Computed values

Within r2SCAN+U, NaNi2CoF8 [Cmmm, no. 65] is found to have a density-of-states mass of conduction electrons of 5.3 m0, a conduction band effective density of states N_c at 300 K of 3e+20 cm^-3, a CB1–CB2 separation within the CBM spin channel of 0.23 eV, a hole eff. mass of 22 m0, a density-of-states mass m_d* for holes of 15 m0 and an effective density of states at the valence band edge at 300 K of 1.5e+21 cm^-3.
Within DFT-r2SCAN, TlBi4F13 [I-4, no. 82] is found to have a density-of-states mass of conduction electrons of 8.3 m0, a conduction band effective density of states N_c at 300 K of 6e+20 cm^-3, an energy distance from the lowest conduction band to the next of 0.16 eV, a hole eff. mass of 23 m0, a density-of-states mass m_d* for holes of 15 m0 and an effective density of states at the valence band edge at 300 K of 1.4e+21 cm^-3.
C14H15BrO4S [P-1, no. 2] was studied in r2SCAN+rVV10, where its density-of-states mass of conduction electrons equals 7.7 m0, its conduction band effective density of states N_c at 300 K equals 5.4e+20 cm^-3, its energy distance from the lowest conduction band to the next equals 0.01 eV, its hole eff. mass equals 6.9 m0, its density-of-states mass m_d* for holes equals 5.9 m0 and its effective density of states at the valence band edge at 300 K equals 3.6e+20 cm^-3.
AgMg4(AsO4)3 [I-42d] was studied in DFT-r2SCAN, where its density-of-states mass of conduction electrons equals 0.40 m0, its conduction band effective density of states N_c at 300 K equals 6.2e+18 cm^-3, its energy distance from the lowest conduction band to the next equals 1.52 eV, its hole eff. mass equals 9.6 m0, its density-of-states mass m_d* for holes equals 13 m0 and its effective density of states at the valence band edge at 300 K equals 1.2e+21 cm^-3.
VI3 [C2/c, no. 15] was studied in r2SCAN+U+rVV10, where its density-of-states mass of conduction electrons equals 19 m0, its conduction band effective density of states N_c at 300 K equals 2e+21 cm^-3, its CB1–CB2 separation within the CBM spin channel equals 0.00 eV, its hole eff. mass equals 1.2 m0, its density-of-states mass m_d* for holes equals 1.8 m0 and its effective density of states at the valence band edge at 300 K equals 6.3e+19 cm^-3.
Within DFT-r2SCAN, Tl2OsO2F4 [C2/m, no. 12] is found to have a density-of-states mass of conduction electrons of 2.7 m0, a conduction band effective density of states N_c at 300 K of 1.1e+20 cm^-3, an energy distance from the lowest conduction band to the next of 0.24 eV, a hole eff. mass of 12 m0, a density-of-states mass m_d* for holes of 17 m0 and an effective density of states at the valence band edge at 300 K of 1.8e+21 cm^-3.
NaYSn2Cl8 [P2/m] was studied in r2SCAN+rVV10, where its density-of-states mass of conduction electrons equals 1.2 m0, its conduction band effective density of states N_c at 300 K equals 3.3e+19 cm^-3, its energy distance from the lowest conduction band to the next equals 0.05 eV, its hole eff. mass equals 1.6 m0, its density-of-states mass m_d* for holes equals 3.3 m0 and its effective density of states at the valence band edge at 300 K equals 1.5e+20 cm^-3.
LiBaSmS3 [Pnma, no. 62] was studied in DFT-r2SCAN, where its density-of-states mass of conduction electrons equals 0.53 m0, its conduction band effective density of states N_c at 300 K equals 9.7e+18 cm^-3, its energy distance from the lowest conduction band to the next equals 0.50 eV, its hole eff. mass equals 1.2 m0, its density-of-states mass m_d* for holes equals 1.6 m0 and its effective density of states at the valence band edge at 300 K equals 5.3e+19 cm^-3.